DFT results

Within PBE, the (110) facet of zinc-blende aluminum phosphide (9.7 Å slab) is found to have an electron affinity (EA) of 4.66 eV.
Within LDA, the (11-20) facet of chromium monosilicide (P63/mmc, hexagonal) (4.2 Å slab) (remark: doubtful: it includes the strain energy of another functional's geometry) is found to have a surface energy of 1.25 J m-2.